[r²SCAN+SOC] Ba3AlO5 in I4/mcm, Cd substituting for Al, 1 in 8 (remark: doubtful: it includes the strain energy of another functional's geometry): substitutional energy = 8.07 eV
[PET-MAD-S 1.6 (machine-learned potential)] trigonal TaW2MoP4 in P3m1, no. 156, B replacing P (B_P) (next to 3 Mo and 3 W), 1/16 substitution: substitutional energy = 0.74 eV
[optPBE-vdW] wolframite NiWO4, Bi replacing Ni (Bi_Ni), 1/4 substitution (remark: not the ground state; doubtful: it includes the strain energy of another functional's geometry): substitutional energy = 0.18 eV
[PET-OMat-S (machine-learned potential)] GeSi5 in Cc, P substituting for Si (site 3 of 5), 1 in 60: substitutional energy = 0.05 eV
[GGA-PBEsol] Ge3N4 in I41/amd, Zn substituting for Ge (4-fold site), 1 in 12 (remark: doubtful): substitutional energy = 2.97 eV
[GGA-PBEsol] cubic NbMn4In in F-43m, no. 216, Hg replacing In (Hg_In), 1/4 substitution: substitutional energy = 0.61 eV
[SevenNet-0+D3(BJ) (machine-learned potential)] antifluorite Mg2Ge in Fm-3m, Be substituting for Mg, 1 in 32: substitutional energy = 1.34 eV
[r²SCAN+SOC] trigonal Y6RuIn2 in P31m, no. 157, Cd replacing In (Cd_In), 1/6 substitution (remark: doubtful: it includes the strain energy of another functional's geometry): substitutional energy = 0.74 eV
[r²SCAN+D3(BJ)] HfNAt, C replacing N (C_N) in a sheet, 1/8 substitution: substitutional energy = 3.80 eV
[SCAN+rVV10] stannite Ag2CdGeSe4 in I-42m, no. 121, Zn replacing Ag (Zn_Ag), 1/8 substitution (remark: doubtful: it includes the strain energy of another functional's geometry): substitutional energy = -0.47 eV
[AM05] tetragonal Mg2Ga5 in I4/mmm, no. 139, In replacing Mg (In_Mg), 1/12 substitution (remark: doubtful: it includes the strain energy of another functional's geometry): substitutional energy = 0.74 eV
[HSE06] orthorhombic Ba5Ag3 in Fmmm, no. 69, In replacing Ag (In_Ag) (10-fold site), 1/12 substitution: substitutional energy = -0.75 eV
[BEEF-vdW] monoclinic Sr3Pt7Au2 in C2/m, no. 12, In replacing Au (In_Au), 1/6 substitution (remark: doubtful: it includes the strain energy of another functional's geometry): substitutional energy = -0.21 eV
[GGA-PBEsol] cubic Ag3AsO4 in P-43n, no. 218, Zn replacing Ag (Zn_Ag), 1/12 substitution: substitutional energy = -2.06 eV
[PET-MAD-S 1.6 (machine-learned potential)] monoclinic Au3InBi2 in C2/m, no. 12, Mg replacing In (Mg_In), 1/6 substitution: substitutional energy = -0.48 eV
[rev-vdW-DF2] 4Hb-TaSe2 in P63/mmc, no. 194, Te replacing Se (Te_Se) (site 1 of 2), 1/24 substitution (remark: doubtful: it includes the strain energy of another functional's geometry): substitutional energy = 0.88 eV
[GGA-PBEsol] monoclinic Ga4Al2N3P3 in P2, no. 3, Si replacing Al (Si_Al) (site 1 of 2), 1/8 substitution: substitutional energy = 0.62 eV
[r²SCAN] tetragonal Ag6ZnGa in P4/mmm, no. 123, Cd replacing Ga (Cd_Ga), 1/4 substitution: substitutional energy = -0.27 eV
[HSE06+D3(BJ)] Ta2PdSe6 in C2/m, P substituting for Se (site 2 of 3), 1 in 18: substitutional energy = 1.51 eV
[AM05] cubic Pd3In7 in Im-3m, no. 229, Cd replacing In (Cd_In) (4-fold site), 1/28 substitution (remark: doubtful: it includes the strain energy of another functional's geometry): substitutional energy = 0.27 eV
[r²SCAN] tetragonal MnGaGe in P4/nmm, no. 129, Re replacing Ge (Re_Ge), 1/8 substitution: substitutional energy = 1.22 eV
[GGA-PBEsol] monoclinic Ba2In2Bi2P in C2/m, no. 12, Sb replacing Bi (Sb_Bi), 1/8 substitution: substitutional energy = -0.06 eV
[r²SCAN] scheelite-type CaMoO4 in I41/a, Rh substituting for Ca, 1 in 8: substitutional energy = 8.33 eV
[HSE06] tetragonal Nb5Se4 in I4/m, no. 87, Zr replacing Nb (Zr_Nb) (12-fold site), 1/15 substitution: substitutional energy = -0.20 eV